Simulation summary

HSE06 run on corundum-type indium oxide, point defect Liᵢ finished: transition level above valence band (+1/0) = 2.72 eV, transition level below conduction band (+1/0) = 0.02 eV
PBE0 run on HfZrO4 (Pc), La on Hf's site next to La on Hf's site, an ordered alloy (remark: the host may rearrange around La_Hf–La_Hf(0); La_Hf–La_Hf(-2) can rearrange into a lower defect; La_Hf–La_Hf can rearrange into a lower defect) finished: transition level above valence band (0/-2) = 1.51 eV